First-principles data

| Formula | System | Method | Remark | Activation barrier relative to the adsorbed state [eV] | Apparent barrier (transition state vs. separated reactants) [eV] |
|---|---|---|---|---|---|
| amorphous SiO2 with a methylated surface, used as a model of SiOCH, having 2.8 Si-CH3 and 1.4 OH per square nanometer | reaction O-H* + SiMe3(NHSiMe3) → O-SiMe3* + SiMe3(NH2) (SiMe3(NHSiMe3) = hexamethyldisilazane), 1.45 nm² surface unit cell | HSE06-D3(BJ)//r2SCAN+rVV10 | r2SCAN+rVV10 missed its lab check on barriers; one patch of a glass that a learned potential made; the slab may have a lower form | 0.84 | -0.29 |